Simulation summary

crystal; space group; case; theory; remark; formation energy [eV per atom]
In6As5Sb; Cm; -; RPBE+D3; doubtful: it includes the strain energy of another functional's geometry; -0.2
hexagonal ClFTi; P63/mmc, no. 194; -; DFT-LDA; -; -2.1
trigonal Co3FeNi3Pd2; P31m, no. 157; -; DFT-LDA; doubtful: it includes the strain energy of another functional's geometry; 0.1
monoclinic ordered Ga0.5Al0.5B2As3; Cm, no. 8; -; PET-OMat-S (machine-learned potential); -; 0.0
orthorhombic TaTiW2; Cmm2, no. 35; -; r2SCAN meta-GGA; doubtful: it includes the strain energy of another functional's geometry; 0.0
ordered WTe0.75Se1.25; -; 2D form; PET-OMAD-S+D3(BJ) (machine-learned potential); -; -0.2
triclinic ordered Ta0.5Nb0.5WSi4; P-1, no. 2; -; AM05; doubtful: it includes the strain energy of another functional's geometry; -0.6
tetragonal AsCuSiZr; P4/nmm, no. 129; -; optB88-vdW; doubtful: it includes the strain energy of another functional's geometry; -0.5
monoclinic BaO6RuSrZr; Cm, no. 8; -; r2SCAN meta-GGA; doubtful: it includes the strain energy of another functional's geometry; -2.7
monoclinic KRbSe3; Cm, no. 8; -; DFT (PBEsol); -; -0.8
hexagonal BiPd2Sb; P-6m2, no. 187; -; DFT (PBE); -; -0.4
monoclinic S2Se2SnTi; Pm, no. 6; 2D form, 1L; BLYP; doubtful: it includes the strain energy of another functional's geometry; -0.7